First-principles data

Compound, Symmetry, Method, Result
cubic IrK2NaO6, "Fm-3m, #225", r²SCAN, energy above the convex hull 74 meV atom⁻¹; cohesion energy 3.82 eV/atom; D_calc 4.56 g/cc; ΔH_f (incl. SOC) -1.126 eV/atom
Mg2HfRh3, P-3m1, r²SCAN, mean atoms-in-molecules (AIM) charge on Mg 1.59 e; mean atoms-in-molecules (AIM) charge on Hf 1.64 e; mean atoms-in-molecules (AIM) charge on Rh -1.61 e